First-principles data

formula & space group & system & functional & remark & result \\
\hline
Y$_{2}$ZrO$_{5}$ & Pnma, orthorhombic & - & the study of doping limits (r2SCAN, against HSE06's band edges) & - & n-type doping limit below the conduction-band bottom 0.82 eV; p-type doping limit above the valence-band top 1.59 eV \\
LiCaAlN$_{2}$ & P2$_{1}$/c, monoclinic & - & HSE & - & calculated band gap 4.0 eV \\
HfTaAs & Pnma, orthorhombic & compare: mixture & LDA against the same mixture relaxed again & - & energy in LDA above the mixture of its competing phases -66 meV per atom \\
Ta$_{4}$BeB$_{3}$ & Pmm2, orthorhombic & - & r²SCAN & - & energy of formation -0.8 eV per atom \\
Zn31SnO16Se16 & C2 & - & r2SCANh & - & calculated band gap 1.1 eV \\
YRuIn$_{2}$ & Cmcm, orthorhombic & - & r²SCAN & - & volume 22 Å³ per atom \\
KSr$_{7}$Mg$_{16}$O$_{24}$ & Cm, monoclinic & - & PBE0 & - & volume 12 Å³ per atom \\
Ca$_{2}$CoRu$_{3}$B$_{4}$ & P$\bar{4}$m2, tetragonal & (001) surface plane, NSP calculation & r²SCAN & - & surface energy 1.2 J/m² \\
SnSiO4 & Cmcm & - & r²SCAN & - & energy of formation -2.3 eV per atom \\
Ti$_{5}$Mn$_{4}$Ag & P4/mmm, tetragonal & - & r²SCAN & the magnetic order is undecided & largest atomic moment 2.28 μB; magnetisation 0.17 T; size of the spin polarisation at Fermi level 47 %; lead of parallel spins over the best other order -17 meV per magnetic atom \\
Tb16WP15 & Im-3m & (100) surface & r²SCAN & - & surface energy 0.8 J/m² \\
Ba$_{4}$HfTi$_{3}$O$_{12}$ & I4mm, tetragonal & - & r²SCAN & - & energy of the cheapest swap of two unlike atoms 0.06 eV \\
Y$_{4}$AsS$_{3}$ & I4/mmm, tetragonal & - & r²SCAN & - & energy of formation -2.2 eV per atom \\
CaSiO$_{3}$ & P2$_{1}$/c, monoclinic & - & HSE & - & calculated least direct gap 6.82 eV \\
HgInAsSe & R3m, rhombohedral & - & r²SCAN & - & density 6.72 g/cm³; energy above competing phases 11 meV/atom; cohesive energy 2.41 eV/atom \\
Nb3Tc & P4/mmm & (112) surface & r²SCAN & - & work function 3.6 eV \\
BaSr7Sn8F48 & Fm-3m & - & r2SCAN0 & - & energy of formation -3.4 eV per atom \\
TaS & P-6m2 & (0001) surface & r2SCAN+rVV10 & - & surface energy 0.9 J/m² \\
Dy2MnIr3 & P63/mmc & - & r²SCAN & 4f moments left out & net moment 0.0 μB per atom \\
InGaAlSb$_{3}$ & Imm2, orthorhombic & (100) surface plane & r2SCAN+rVV10 & - & surface energy 0.7 J/m² \\
AlGe & P$\bar{1}$, triclinic & - & r²SCAN & - & energy of formation 0.0 eV per atom \\
Cd$_{5}$OS$_{4}$ & I$\bar{4}$m2, tetragonal & (101) surface plane & r2SCAN+rVV10 & - & surface energy 0.7 J/m² \\
Ba$_{4}$As$_{3}$ & I$\bar{4}$3d, cubic & - & r²SCAN & - & shear modulus 14 GPa; Young's modulus 36 GPa \\
Mg$_{2}$VN$_{3}$ & Cmc2$_{1}$, orthorhombic & - & HSE & - & bulk modulus in HSE06 140 GPa; shear modulus in HSE06 61 GPa; Young's modulus in HSE06 160 GPa \\